Computed values

[r2SCAN] Ta10Nb3 (P-1): mean Bader basin volume (Ta) = 18.3 Å³, mean Bader basin volume (Nb) = 17.2 Å³
[r2SCAN+rVV10] BiMo2O7(O3) (P2_1/m): mean Bader basin volume (Bi) = 17.1 Å³, mean Bader basin volume (Mo) = 10.1 Å³, mean Bader basin volume (O) = 14.5 Å³
[r2SCAN+rVV10] TaWSe4 (P-6m2): mean Bader basin volume (Ta) = 13.6 Å³, mean Bader basin volume (W) = 14.7 Å³, mean Bader basin volume (Se) = 25.2 Å³
[r2SCAN] Sr2CuH6 (I4/mmm): mean Bader basin volume (Sr) = 17.7 Å³, mean Bader basin volume (Cu) = 13.2 Å³, mean Bader basin volume (H) = 8.7 Å³
[r2SCAN] Tl2Cr2SnS6 (P-31m): mean Bader basin volume (Tl) = 30.7 Å³, mean Bader basin volume (Cr) = 9.8 Å³, mean Bader basin volume (Sn) = 14.5 Å³, mean Bader basin volume (S) = 26.1 Å³
[r2SCAN] MgHf3P4 (P2/c): mean Bader basin volume (Mg) = 5.5 Å³, mean Bader basin volume (Hf) = 13.2 Å³, mean Bader basin volume (P) = 24.9 Å³
[r2SCAN] Pr2BiO2 (I4/mmm): mean Bader basin volume (Pr) = 19.8 Å³, mean Bader basin volume (Bi) = 47.7 Å³, mean Bader basin volume (O) = 14.0 Å³
[r2SCAN+rVV10] RbAgCmTe3 (Cmcm): mean Bader basin volume (Rb) = 28.3 Å³, mean Bader basin volume (Ag) = 22.8 Å³, mean Bader basin volume (Cm) = 21.5 Å³, mean Bader basin volume (Te) = 43.4 Å³
[r2SCAN+rVV10] ZrNbTe3 (C2/m): mean Bader basin volume (Zr) = 15.2 Å³, mean Bader basin volume (Nb) = 16.3 Å³, mean Bader basin volume (Te) = 30.9 Å³
[r2SCAN] LaMgNiZn2 (Imm2): mean Bader basin volume (La) = 22.9 Å³, mean Bader basin volume (Mg) = 7.0 Å³, mean Bader basin volume (Ni) = 21.6 Å³, mean Bader basin volume (Zn) = 22.8 Å³
[r2SCAN+rVV10] BaIn2P2 (P2/m): mean Bader basin volume (Ba) = 27.2 Å³, mean Bader basin volume (In) = 24.6 Å³, mean Bader basin volume (P) = 30.5 Å³
[r2SCAN] Na3LiNp2S6 (C2/m): mean Bader basin volume (Na) = 9.4 Å³, mean Bader basin volume (Li) = 4.2 Å³, mean Bader basin volume (Np) = 18.9 Å³, mean Bader basin volume (S) = 33.2 Å³